Computed values

Compound; Space group; Case; Theory; Result
orthorhombic Lu-Fe-Ga compound LuFe2Ga; No. 62; -; PBE; net moment 1.0 μB per atom
corundum-type indium oxide; No. 167; under biaxial strain of -1% in the (10-10) plane; PBE; "energy relative to the unstrained cell 2.031 meV/atom; mean in-plane stress, positive in tension -2.236 GPa"